1. (101)-oriented alpha-cristobalite SiO₂ with 4.9 Q3 Si-OH surface sites per nm², band of the skeletal bend at C bonded to O and Ru (mixed with the skeletal bend at Ru bonded to seven C and O; skeletal bend at CH bonded to two C and Ru; the highest in wavenumber of 3 such; 2 modes per cell) at the reacting site after the step O-H* + RuCpEt(CO)2 → O-Ru(C5H5)(CO)2* + C2H6, cell covering 1.6 square nanometres: PBEsol (remark: not checked against measurements; the product may have lower forms) integrated IR absorption intensity per cell, polarised along the surface normal 18 km/mol